Task: estimate the r2SCAN+D3(BJ) result for the $\mathrm{Nb_{Ta}}^{×}$ defect (site 2 of 2) in Nb$_2$TaP$_3$ in Cm (48-atom cell, chemical potentials of the pure elements).
Answer: defect formation energy -0.16 eV

Task: estimate the r2SCAN result for the (110) surface of TiIr8 in I4/mmm (5.7 Å film).
Answer: surface energy 2.91 J/m2

Task: estimate the r2SCAN result for the $\mathrm{Bi_{Pt}}$ defect in L12 InPt$_3$ in Pm$\bar{3}$m (8.33% Bi-doped).
Answer: density of states within about 0.4 eV of the Fermi level 0.339 states/eV per atom

Task: estimate the HSE06 result for VWIr2 in Imma.
Answer: volume 14.2 Å³/atom

Task: estimate the r2SCAN+D3(BJ) result for the $\mathrm{S_{I}}$ defect in ZnBeI$_4$ in C2 (1 out of 24).
Answer: substitution energy 1.48 eV

Q: What does HSE06 give for Zn$_2$HgMg$_2$Se$_5$ (11$\bar{2}$0) in R3m (8.3 Å thick layer)?
A: The mean distance to the nearest neighbour is 2.481 Å, the distance between the film's outermost nuclei is 7.177 Å and the shortest distance between two atoms is 2.393 Å.

Q: What does r2SCAN give for GeSb2Se2Te2 in R-3m?
A: The density of states within about 0.2 eV of the Fermi level is 0.112 states/eV per atom.

Q: What does r2SCAN give for the $\mathrm{Mg_{Fe}}$ defect in full-Heusler Co$_2$FeGe (1 out of 8)?
A: The lattice constant a is 5.706 Å, the mean distance from the doped site to its 8 nearest neighbours is 2.539 Å and the change in volume per atom is 0.111 %.